Calculated properties

Mg4RbP2As [P4/mmm], uniaxial strain ∥ [100]: +3.6%
functional: PET-OMat-S+D3(BJ) (machine-learned potential)
lowest optical phonon frequency at Γ (imaginary shown as negative): 42.22 cm^-1

CaAl2C2 [P-3m1]
functional: r2SCAN+SOC
average electron effective mass: 0.39 m_e

AlRbSi [P63/mmc]
functional: DFT (PBEsol)
elastic stiffness c33: 45.40 GPa
elastic stiffness c44: 12.76 GPa
ν_H: 0.221
longitudinal sound velocity v_l (polycrystalline): 4.956 km/s
polycrystalline shear wave velocity: 2.967 km/s
Debye temperature from elastic wave velocities: 315.6 K

MnNa3H6 [R-3]
functional: HSEsol
maximum local spin moment: 1.723 Bohr magnetons

ZrSi2C3 [Imm2]
functional: r2SCAN meta-GGA
lowest optical phonon frequency at Γ (imaginary shown as negative): 177.1 cm^-1
average κ_L at room temperature: 43.36 W/(m K)
direction-averaged lattice contribution to the thermal conductivity at room temperature with every element isotopically pure: 47.25 W/(m K)

ordered GaAlTe1.5S0.5Se [P1]
functional: HISS
hole effective mass (harmonic mean over directions): 0.782 m_e
ΔH_mix relative to GaAlS2Se (Cm) and GaAlTe2Se (Cm): 12.74 meV per atom

AlGa2As3 [I-4m2], under 1.5 GPa pressure
functional: TASK
calculated direct band gap: 2.164 eV

RhKSe2 [R3m]
functional: HISS+SOC
calculated energy band gap: 2.0 eV

ScGd3O [Pm-3m], ε_biax = -2.4% in the (001) plane
functional: r2SCAN meta-GGA
remark: not the ground state; without LO-TO splitting
highest-frequency Γ mode without LO–TO splitting: 305 cm^-1

Fe2Si [P-3m1]
functional: DFT-LDA
D(E) averaged from about 0.2 eV below to about 0.2 eV above E_F: 0.692 states/eV per atom
DOS spin polarization near E_F: 31.88 %
maximum local spin moment: 2.359 Bohr magnetons

InKRb2Br4 [P2/m], uniaxial strain ∥ [001]: -1%
functional: DFT (PBEsol)
V/N: 37 Å³ per atom

NiAlW2 [Pmm2], using the W2IrNi cell parameters
functional: r2SCAN+rVV10
D(E) averaged from about 0.2 eV below to about 0.2 eV above E_F: 0.837 states/eV per atom
avg. Fermi velocity v_F: 2.748 10⁵ m/s